Calculated properties

r²SCAN+rVV10 gives the reaction As-As + H2O → As-OH + H-As of one molecule with one As-As bond in vitreous As2Se3 (at one 2.57 Å bond picked as typical, with the attacked As bonded to 2 Se and 1 As, and the leaving As to 2 Se and 1 As at angles of 96° and 97° to the bond, with the molecule beside it, before it reacts) (remark: a learned potential made the glass) an attacked arsenic to leaving arsenic distance of 2.54 Å, a separation between the As under attack and the incoming molecule's O of 5.01 Å, a r(O_mol···H_transferred) of 0.98 Å and a leaving As–transferred H separation of 3.31 Å.